Calculated properties

| crystal | case | theory | remark | result |
|---|---|---|---|---|
| clean Cu(111) | reaction RuO4 → RuO3* + O* at a full inhibitor layer of HCOOH (bound by HCOOH → CHO2* + ½ H2; 6.7 per nm²), surface cell area 1.48 nm², p = 10 Pa | transition-state theory on rev-vdW-DF2//r2SCAN+rVV10 | not checked against measurements; a surface atom is drawn up, over an unknown barrier; an unconfirmed saddle; the inhibitors move aside, over an unknown barrier; with estimated vibrations | log k (base 10, k in s⁻¹) for the surface reaction from the adsorbed state at 250 °C 1.4 |
| NiSi (bare (010) surface, Pnma, b = shortest axis) | removal of one surface atom as Ni(g), 1.13 nm^2 surface supercell | r2SCAN+rVV10 | not checked against measurements; an upper bound | removal energy of the most easily removed site found, with surface species providing any ligands 5.79 eV |
| amorphous InGaZnO_x (In/Ga/Zn molar ratio 4/1/1) | O atom (of a hydroxyl; neighbours In at 2.17 Å (which has 5 O), In at 2.24 Å (6 O), In at 2.33 Å (6 O); H at 0.977 Å; 0.98 Å from the defect) at interstitial H (charge +1; as a hydroxyl; nearest metals In at 2.5 Å, In at 2.6 Å, In at 2.8 Å, Ga at 3.1 Å and In at 3.1 Å) | r²SCAN | not checked against measurements; a learned potential made the glass; without the cell's charged background, about 0.2 eV higher per unit of positive charge; with the core hole its sign may differ | initial-state O 1s core-level binding energy shift relative to the O average in the defect-free film 1.25 eV; ΔE_B(O 1s, initial state) with respect to the same site in the defect-free cell 1.88 eV |
| H-covered Si(001)-2×1, with one Ga atom in the nearest like top site that isn't bonded to the site | reaction H* + H* → H2(g) (recombinative desorption) at the two atoms of one dimer (Si-H and Si-H), no H on Ga, 2.36 nm² cell | transition-state theory on RPBE//r2SCAN+rVV10 | r2SCAN+rVV10 missed its lab check on barriers | log₁₀ of the first-order rate constant for barrier crossing at 400 °C, in s⁻¹ -5.0; log₁₀ of the first-order rate constant for barrier crossing at 600 °C, in s⁻¹ -0.7; log₁₀ of the first-order rate constant for barrier crossing at 800 °C, in s⁻¹ 1.9; log₁₀ of the first-order rate constant for barrier crossing at 1000 °C, in s⁻¹ 3.8 |